DFT results

Q: What does r2SCAN+U give for RbSrCrF6 (Imma)?
A: The average QTAIM atomic volume of Rb is 27.4 Å3, the average QTAIM atomic volume of Sr is 16.7 Å3, the average QTAIM atomic volume of Cr is 7.5 Å3 and the average QTAIM atomic volume of F is 15.9 Å3.

Q: What does r²SCAN give for Ag$_3$AlGaZn (P2$_1$/m)?
A: The average QTAIM atomic volume of Ag is 18.4 Å3, the average QTAIM atomic volume of Zn is 14.3 Å3, the average QTAIM atomic volume of Ga is 17.0 Å3 and the average QTAIM atomic volume of Al is 11.6 Å3.

Q: What does r²SCAN give for GeP$_2$Se$_3$Y$_6$ (C2/m)?
A: The average QTAIM atomic volume of Y is 15.7 Å3, the average QTAIM atomic volume of Ge is 33.5 Å3, the average QTAIM atomic volume of P is 31.2 Å3 and the average QTAIM atomic volume of Se is 32.5 Å3.

Task: estimate the r²SCAN result for cubic Laves phase HfW$_2$.
Answer: average QTAIM atomic volume of Hf 14.3 Å3 and average QTAIM atomic volume of W 20.2 Å3

Task: estimate the r2SCAN+U result for Bi$_2$FeO$_6$Pd (P2$_1$/c).
Answer: average QTAIM atomic volume of Bi 16.6 Å3, average QTAIM atomic volume of Fe 7.5 Å3, average QTAIM atomic volume of Pd 12.5 Å3 and average QTAIM atomic volume of O 11.9 Å3

Q: What does r²SCAN give for Ga$_3$Rh$_4$Y$_2$ (Cmce)?
A: The average QTAIM atomic volume of Y is 14.7 Å3, the average QTAIM atomic volume of Rh is 20.3 Å3 and the average QTAIM atomic volume of Ga is 14.0 Å3.

Q: What does r²SCAN give for Ga$_4$O$_9$Sb$_2$ (Pbam)?
A: The average QTAIM atomic volume of Ga is 7.7 Å3, the average QTAIM atomic volume of Sb is 19.8 Å3 and the average QTAIM atomic volume of O is 13.5 Å3.

Task: estimate the r2SCAN+rVV10 result for Br$_5$FRb$_6$ (C2/m).
Answer: average QTAIM atomic volume of Rb 29.2 Å3, average QTAIM atomic volume of Br 47.4 Å3 and average QTAIM atomic volume of F 22.8 Å3

Task: estimate the r²SCAN result for Al$_{12}$Ca$_2$Cu$_5$ (R-3m).
Answer: average QTAIM atomic volume of Ca 13.9 Å3, average QTAIM atomic volume of Cu 18.1 Å3 and average QTAIM atomic volume of Al 15.8 Å3

Task: estimate the r2SCAN+rVV10 result for Ag$_2$Br$_3$Na (I4/mmm).
Answer: average QTAIM atomic volume of Na 9.1 Å3, average QTAIM atomic volume of Ag 20.0 Å3 and average QTAIM atomic volume of Br 31.8 Å3

Task: estimate the r2SCAN+rVV10 result for Na$_3$PoS$_2$ (Ibam).
Answer: average QTAIM atomic volume of Na 9.8 Å3, average QTAIM atomic volume of Po 40.9 Å3 and average QTAIM atomic volume of S 39.2 Å3

Task: estimate the r²SCAN result for B$_6$ReSc$_2$ (Pbam).
Answer: average QTAIM atomic volume of Sc 9.3 Å3, average QTAIM atomic volume of Re 15.0 Å3 and average QTAIM atomic volume of B 8.9 Å3